Compound & Space group & System & observed & Functional & Remark & Result \\
\hline
rhombohedral Li$_2$Zn$_2$PAs (11$\bar{2}$0) & R3m & 4.1 Å film & - & DFT (PBE) & - & ionization potential 4.14 eV \\
γ′-Co$_3$Al (111) & - & 8.1 Å film & - & DFT (PBEsol) & - & work function 4.88 eV \\
MgGeN2 & P3m1 & (11-20) surface, 8.0 Å film & - & DFT (PBEsol) & - & mean distance to the nearest neighbour 1.856 Å; distance between the film's outermost nuclei 6.889 Å; shortest distance between two atoms 1.728 Å \\
orthorhombic Pd$_4$Au$_3$Ag$_2$In$_3$ & Imm2 & - & - & DFT (PBE) & - & density of states within about 0.4 eV of the Fermi level 0.349 states/eV per atom \\
GaSe (gallium selenide) & - & sheet & - & DFT (PBEsol) & - & lattice constant a 3.758 Å; lattice constant b 9.852 Å; height between the outermost atoms 3.227 Å \\
rhombohedral SrPbPI & R3m & sheet, 1 layer & - & rev-vdW-DF2 & doubtful & ionization potential 6.28 eV \\
trigonal MoSeTe & P3m1 & - & - & PBE+D3(BJ) & - & formation energy -0.46 eV per atom \\
trigonal Ti$_2$NbAlC$_2$ & P3m1 & point defect V$_{\mathrm{Nb}}^{0}$ (3-fold site), 48-atom cell & - & DFT (PBE) & doubtful: the average over energy may be far from the value at the Fermi level itself, and can even change the other way & density of states within about 0.4 eV of the Fermi level 0.383 states/eV per atom \\
hexagonal Cs$_3$NbAl$_2$C$_3$ & P$\bar{6}$2m & - & - & PET-OMat-S (machine-learned potential) & - & formation energy 0.52 eV per atom \\
orthorhombic TaWMoP$_3$ & Amm2 & - & - & DFT (PBEsol) & - & lowest optical phonon at the zone centre (negative if imaginary) 86.55 cm⁻¹ \\
corundum-type In2O3 & R-3c & (0001) surface, 7.2 Å film & In2O3 (Ia-3): ionisation energy = 8.15 eV & hybrid DFT (HSE06) & - & ionization potential 7.80 eV \\
orthorhombic VW$_2$NbS$_8$ & Pmm2 & point defect As$_{\mathrm{S}}$ (next to 2 Nb and 1 W), 12.5% As & - & DFT (PBE) & doubtful & largest spin moment on one atom 0.000 μB \\
orthorhombic dimolybdenum carbide (010) & - & 12.1 Å film & Mo2C (phase not stated): work function = 4.74 eV & DFT (PBE) & - & work function 4.13 eV \\
orthorhombic MgTe (magnesium telluride) & Cmc2$_1$ & point defect As$_{\mathrm{Te}}$, under +1.5% of biaxial strain in the (10-10) plane, 1 in 16 & - & MACE-MPA-0 (machine-learned potential) & - & substitution energy 0.93 eV \\
cubic Sr$_3$NbO$_4$ & Pm$\bar{3}$m & - & - & DFT (PBEsol) & - & lattice constant a 4.906 Å; density 5.903 g/cm³; mean distance to the nearest neighbour 2.453 Å; mean distance from Sr to its 6 nearest neighbours 2.453 Å \\
Fe2Ni3 & R-3m & neutral Ni vacancy (next to 12 Ni), 35-atom cell, Ni-rich & - & MACE-MPA-0 (machine-learned potential) & - & formation energy 1.66 eV \\